Simulation summary

Formula, Symmetry, System, Theory, Lattice constant a [Å], Lattice constant b [Å], Lattice constant c [Å], Mean distance from the doped site to its 4 nearest neighbours [Å], Change in volume per atom [%]
CsAuZnTe2, C2/m, "point defect Ga_Zn, 1/6 substitution", r2SCAN, 6.741, 14.55, 7.205, 2.774, 0.558